First-principles data

According to r²SCAN, Al5 Ir1 La1 (P4/mmm) has a spectral position of the reflectivity minimum of 480 nm and a reflectance at the dip of 45 %. At the r²SCAN level, CaP2 (P21/c) shows an electron occupation of the 3p subshell per phosphorus atom of 3.9 and a barycentre of the filled part of the P 3p band referenced to the valence band edge Ev of -3.35 eV. According to r²SCAN, NbV3C2As2 (P3m1) has a mean Bader atomic volume of niobium of 12.2 Å3, a mean Bader atomic volume of vanadium of 8.8 Å3, a mean Bader atomic volume of carbon of 11.5 Å3 and a mean Bader atomic volume of arsenic of 19.0 Å3. At the HSE level, Mn4 Ni1 O8 (C2/m) shows a calculated smallest direct gap of 3.12 eV. According to r²SCAN, Ca1 Mo13 P9 (P6̄m2) has an average volume per atom of 14.7 Å³ per atom. At the r²SCAN+rVV10 level, F1 S2 Sb1 Sr1 (P4/nmm) shows a magnitude of e²qQ/h at the Sb site of 342 MHz, a highest nuclear quadrupole resonance frequency of antimony of 103 MHz, a fluorine electric field gradient (Vzz) of 1.23 ×10²¹ V/m² and a quadrupole asymmetry parameter for fluorine of 0.00. According to r²SCAN+U+rVV10, Rb2VCl4F (P4/mmm) has an electron occupation of the 2p subshell per fluorine atom of 5.6 and a barycentre of the filled part of the F 2p band referenced to the valence band edge Ev of -4.98 eV. At the r²SCAN level, Ag1 In8 Li2 (P4/mmm) shows a lithium electric field gradient (Vzz) of 0.01 ×10²¹ V/m².